DFT results

With r2SCAN-D4//PBE0-D3(BJ), we obtain for the gas-phase reaction Mo2O4F4 → 2 MoO2F2 (remark: not checked against measurements) a ΔH_298 of dissociation of 47.0 kJ/mol.
With HSE06, we obtain for rock-salt YP (Fm-3m) (r2SCAN structure) (remark: its Fermi surface is small, so slight doping could change this greatly) a Sharvin conductance per unit area through the (001) plane of 0.0469 ×10¹⁵ S/m², a Sharvin conductance per unit area through the (110) plane of 0.0481 ×10¹⁵ S/m² and a Sharvin conductance per unit area through the (111) plane of 0.0487 ×10¹⁵ S/m².